{"formula": "hafnium(IV) carbide (HfC)", "sg": "Fm-3m", "case": "W diffusion via vacancies, substitutional on the Hf site, paired with V_Hf", "xc": "DFT-r2SCAN", "remark": "this method missed its lab check; a lower path may be missing", "Q at fixed vacancy concentration [eV]": 5.40}
{"formula": "niobium trialuminide (NbAl₃)", "sg": "I4/mmm", "case": "Si diffusion via vacancies, substitutional on the Al site, paired with V_Al", "xc": "PBEsol on r2SCAN geometries", "remark": "the same calculation in r2SCAN missed its lab check", "Q at fixed vacancy concentration [eV]": 0.76}
{"formula": "hafnium diboride (HfB₂)", "sg": "P6/mmm", "case": "Mg diffusion via vacancies, substitutional on the Hf site, paired with V_Hf", "xc": "optB86b-vdW on r2SCAN geometries", "remark": "the same calculation in r2SCAN missed its lab check; may not be converged with the cell's size", "Q at fixed vacancy concentration [eV]": 6.03}
{"formula": "Ni₂Al₃", "sg": "P-3m1", "case": "Zr diffusion via vacancies, substitutional on the Ni site, paired with V_Ni", "xc": "RPBE on r2SCAN geometries", "remark": "the same calculation in r2SCAN missed its lab check; an upper bound", "Q at fixed vacancy concentration [eV]": 1.73}